Calculated properties

compound & space group & case & theory & remark & result \\
\hline
aqueous conversion of [Co(C6H6O7)(H2O)3] (octahedral, quartet, ligand bound by 1 alcohol OH and 2 carboxyl O, protonated at carboxyl O and coordinated alcohol O) to [Co(C6H6O7)(H2O)5] (octahedral, quartet, ligand bound by 1 carboxyl O, protonated at alcohol O and carboxyl O) & - & balanced by liquid water; ligand, in any protonation state: citrate & r2SCAN-D4/SMD//B3LYP-D4 with no outer waters & not checked against measurements & standard Gibbs energy change at 25 °C 10.2 kJ/mol \\
α-cristobalite SiO2(101) surface with 4.9 single silanol groups per nm² & - & surface O atom (bonded to H and Si, and to Ru of the adsorbate; 0.1 Å above the adsorbate-free surface's top heavy atom) beside the adsorbed product of the step O-Ru(C5H5)* + N2H4 → O-Ru(NHNH2)* + CpH (earlier: RuCp2 binds at O-H and loses Cp as CpH), coverage 0.61 per nm² & r2SCAN on r2SCAN+rVV10 geometries & the product may have lower forms & Q_Bader of O (ground state) -1.43 e; Bader charge on O in the core-hole state, including the charge of the hole -0.86 e \\
reaction 3 MoH2Cp2(g) + 1/3 Si3H8(g) → Mo3Si(s) + 6 CpH(g) + 4/3 H2(g) & - & - & optB88-vdW//rev-vdW-DF2 & this method missed its lab check, putting depositions too far uphill & electronic energy of reaction -0.75 eV; reaction free energy at 200 °C with each gas at 1 bar -3.61 eV; reaction free energy at 300 °C with each gas at 1 bar -4.24 eV; reaction free energy at 400 °C with each gas at 1 bar -4.85 eV \\
gas-phase reaction SeCl(NEtMe) → SeCl + NEtMe & - & - & a collision-limit estimate on ωB97M(2)//PBE0-D3(BJ) & not checked against measurements & maximum possible log10 k∞ at 200 °C, k∞ in s⁻¹ -7.6; maximum possible log10 k∞ at 300 °C, k∞ in s⁻¹ -3.1; maximum possible log10 k∞ at 400 °C, k∞ in s⁻¹ 0.1 \\
4H-SiC & P63mc & B on C's site, 4H polytype, quasi-cubic (k) C site, neutral, 1 unpaired electron, averaged over directions & r2SCAN + T-matrix and Boltzmann transport & this method missed its lab check; leaves out scattering by the defect's spin or reorientation; rough, as its electronic state depends on the k-points; the force constants are rough & threshold defect concentration (10% decrease in lattice thermal conductivity κ_lat, 300 K) 6.5e+18 cm⁻³; threshold defect concentration (50% decrease in lattice thermal conductivity κ_lat, 300 K) 9.8e+19 cm⁻³ \\
Ir & Fm-3m & interstitial F atom at a coherent twin interface on the (111) plane & r²SCAN & - & Bader charge on F at the most stable fault site -0.66 e; dNN(F), lowest-energy fault site 2.011 Å; net atomic charge of F from Bader analysis, far from the fault -0.66 e; dNN(F) far from the fault 2.009 Å; relaxation volume at a bulk-like site far from the fault plane 14.3 Å³ \\
amorphous InGaZnO4 (cooled at 270 K/ps) & - & Ga atom (bonded to 4 O; 3.54 Å from the defect) at an O vacancy holding one H (charge -1; as H on metal; the missing O was bonded to 2 In and 1 Ga; nearest metals Ga at 1.6 Å, In at 2.1 Å, In at 2.7 Å, Ga at 3.5 Å and Ga at 3.6 Å) & LAK on r2SCAN geometries & such values missed their lab check; a learned potential made the glass; it may ionize in a larger cell; metals trap two of the electrons, and in HSE06 such forms are almost never as stable as charge +1; the sign means little, as η is near 1 & ⁷¹Ga quadrupole coupling C_Q (eQV_zz/h) 15.3 MHz \\
gas-phase reaction Mo(cyclo[CH2CHCHCHCHCHCH])(CO)2 + SiF(OH)(OSiH3)2 → MoH(cyclo[CH2CHCHCHCHCHCH])(OSiF(OSiH3)2)(CO)2 & - & second reactant: a molecular model of a silanol beside a fluoride; surface modeled: silica & ωB97X-D3(BJ) & - & net charge on the Mo atom in reactant 1 by Hirshfeld partitioning 0.37 e; d(H–O) of the reacting bond in the second reactant 0.96 Å; Mayer bond order of the second reactant's reacting hydrogen–oxygen bond 0.93 \\
manganese replacing nickel at a Σ5 (310)[001] symmetrical tilt boundary in CsCl-structured NiAl & - & 1.29 solute atoms per nm² & r2SCAN + Landauer transport & this method missed its lab check on pure metals' clean boundaries; what a magnetic solute adds depends strongly on the functional; may not be converged & solute-induced increase in specific grain boundary resistance 0.182 fΩ m²; specific resistance 0.757 fΩ m²; 1 − T̄ (T̄ = mean electron transmission probability) 43.1 %; Landauer–Büttiker conductance per unit area 0.5693 ×10¹⁵ S/m² \\
molecular O2 at an interstitial site in a-In-Zn-O (In:Zn atomic ratio 5:1) & - & at a site beside a void where it rests at charge 0 as a triplet O2 molecule, with O bonded to no metal, and O bonded to no metal & HSE06 & a learned potential made the glass; not checked against measurements, and a related check on crystals missed; one site in one model & (0/2-) level's depth below the conduction band minimum 0.46 eV \\
amorphous 2:2:1 indium-gallium-zinc oxide & - & O atom (bonded to 3 In and 1 Zn at 1.99 to 2.17 Å), defect-free, quenched sample 6 & HSE06 on r2SCAN geometries & such values missed their lab check; a learned potential made the glass & electric quadrupole coupling constant C_Q of the O-17 nucleus 2.11 MHz \\
dissociative (e,2e) reaction of gas-phase CF3I leading to neutral CF3 and the I⁺ ion & - & - & ωB97M-V//ωB97X-D3(BJ) & - & 0 K thermochemical threshold energy 12.59 eV \\